ωB97X-D3(BJ) run on gaseous Sb(OH)(OiPr)2⁺, doublet, cation of: hydroxodiisopropoxoantimony finished: lowest Hirshfeld spin population on one isopropoxo ligand = 0.00, highest Hirshfeld spin population on one isopropoxo ligand = 0.97